DFT results

otherwise Cl-covered Si(001) with a (2×1) reconstruction, reaction H* + H* → H2(g) (recombinative desorption) at the two atoms of one dimer (Si-H and Si-H), A = 2.36 nm² per surface cell by r²SCAN+rVV10 -> ZPE correction to Ea -0.10 eV, change in the reaction energy on including ZPE, with the products fully separated -0.16 eV